Computed values

PBE gives GeSi3C3Sn (11-20) in P3m1, no. 156 (6.8 Å film) a surface energy of 0.81 J/m2.
PET-OMat-S (machine-learned potential) predicts that the (001) surface of AgAl3 in C2/m (4.8 Å film) has a surface energy of 0.70 J/m2.
MACE-MPA-0 (machine-learned potential) predicts that Li2ScBiS4 (010) in C2/m, no. 12 (9.4 Å film) has a surface energy of 0.58 J/m2.
PET-OMat-S (machine-learned potential) predicts that Al2Cu (10-10) in P-3m1, no. 164 (7.4 Å film) has a surface energy of 0.98 J/m2.